DFT results

According to DFT-PBE, orthorhombic ordered Sn0.5Si0.5 (001) [Pmma] (film thickness: 12.2 Å, termination: H) (remark: doubtful) has an average DOS within approximately ±0.2 eV of the Fermi level of 0.064 states/eV per atom.
At the DFT-PBE level, monoclinic W2Mo (100) [C2/m] (d_slab = 14.3 Å) shows an average DOS within approximately ±0.2 eV of the Fermi level of 0.793 states/eV per atom.
According to DFT-PBEsol, tetragonal TiPd2Zn (110) [P4/mmm] (d_slab = 6.8 Å) has an average DOS within approximately ±0.2 eV of the Fermi level of 0.828 states/eV per atom.
According to DFT-r2SCAN, the (001) surface of WMoC [P21212] (6.0 Å film) has an average DOS within approximately ±0.2 eV of the Fermi level of 0.644 states/eV per atom.